First-principles data

PBE run on TiIrSi2 [Pmn21] finished: formation energy from the elements = -0.59 eV/atom
r2SCAN run on Pb2ScNbO6 [Amm2] (remark: doubtful: it includes the strain energy of another functional's geometry) finished: formation energy from the elements = -2.52 eV/atom